DFT results

Y3LuPt4Sb4 in P-43m, #215; optB88-vdW (remark: doubtful: it includes the strain energy of another functional's geometry); energy of mixing ΔE_mix (reference states: YPtSb and LuPtSb, both in space group F-43m): 0.951 meV per atom